Calculated properties

Q: What does HSE06 give for V4C (I4_1/amd)?
A: The energy of formation is -0.35 eV/atom.

Task: estimate the PET-OMat-S (machine-learned potential) result for Ta3Ru (P4/mmm) (remark: without LO-TO splitting).
Answer: top optical phonon 194 cm-1

Q: What does PBEsol give for Rh3NiGa2 (P-3m1)?
A: The net moment is 0.15 μB/atom.

Task: estimate the r2SCAN+D3(BJ)-ATM result for ordered Mg0.5Zn0.5SnAs2 (I-4) (biaxially strained by -1% in the (100) plane).
Answer: volume 25.9 Å³/atom

Task: estimate the PBEsol on HSE06 bands + spin-orbit coupling result for NaAlS2 (P-3m1).
Answer: electron mobility at 300 K (mean over directions) 50.50 cm²/(V s), electron mobility at 300 K (in the basal plane) 72.30 cm²/(V s) and electron mobility at 300 K (along c) 6.895 cm²/(V s)

Task: estimate the WC result for Mg2VO3 (Immm).
Answer: largest spin moment on one atom 2.189 μB

Task: estimate the PBEsol result for Ga2Al5N7 (R3m).
Answer: long-wavelength refractive index (mean over directions) 2.229 and birefringence (extraordinary less ordinary index) -0.006

Task: estimate the HSE12s result for PdPt (C2/m) (remark: without LO-TO splitting).
Answer: top optical phonon 216 cm-1

Task: estimate the r2SCAN+rVV10 result for ordered FrRb0.5K1.5H3 (Cm).
Answer: volume 26.2 Å³/atom

Q: What does optB88-vdW give for Ag3As (Pmmn)?
A: The calculated band gap is 0.00 eV.

Q: What does r2SCAN give for MgPb2S2Se (I4/mmm) (under 4 GPa)?
A: The lowest optical phonon at the zone centre (negative if imaginary) is 38.40 cm⁻¹, the mean lattice thermal conductivity at 300 K is 2.814 W/(m K), the lattice thermal conductivity across the c axis at 300 K is 3.213 W/(m K), the lattice thermal conductivity along the c axis at 300 K is 2.016 W/(m K) and the mean lattice thermal conductivity at 300 K with a single isotope of each element is 2.821 W/(m K).

Q: What does r2SCAN give for Cs3CuF6 (P-1) (under 4 GPa)?
A: The volume is 18.7 Å³/atom.

Task: estimate the r2SCAN result for K2SnF6 (P-31m).
Answer: lowest optical phonon at the zone centre (negative if imaginary) -44.23 cm⁻¹, mean electronic relative permittivity 1.905, long-wavelength refractive index (mean over directions) 1.380 and birefringence (extraordinary less ordinary index) -0.005

Task: estimate the HSEsol result for SrCuPb (I41md).
Answer: volume 27.3 Å³/atom

Q: What does HSE06 give for ordered AlSn0.5Ge0.5Se1.5S0.5 (Cm) (remark: doubtful: the cell and its end members may not have kept one structure)?
A: The energy of mixing from Al2Sn2Se3S and Al2Ge2Se3S in the Fmm2 structure is -7.036 meV/atom.

Q: What does GFN1-xTB (tight binding) give for ordered Sn0.125Ge0.125Si0.75 (Pm)?
A: The volume is 23.3 Å³/atom.